Computed values

Crystal & System & Method & Remark & Result \\
\hline
reaction MoH2(cyclo[CCHCHCHCH])(Cp)* → MoH2(Cp)* + cyclo[CCHCHCHCH]* on Mo/N-terminated β-Mo2N(001) & - & rev-vdW-DF2 & - & r(Mo···C) of the scissile bond in the transition structure 2.82 Å; magnitude of the TS imaginary frequency with the slab atoms held fixed 77 cm⁻¹; net QTAIM charge on the adsorbate in the transition state -1.03 e; zero-point energy correction to the forward activation energy 0.00 eV \\
reaction MoCp(CO)2(NO)* → MoCp(CO)(NO)* + CO* on Mo(321) precovered with 6.6 CO per nm² & periodic surface cell of 1.67 square nanometres & rev-vdW-DF2 & the saddle has no imaginary mode on a rigid slab & r(Mo···C) of the scissile bond in the transition structure 3.18 Å; net QTAIM charge on the adsorbate in the transition state -2.78 e; zero-point energy correction to the forward activation energy -0.02 eV \\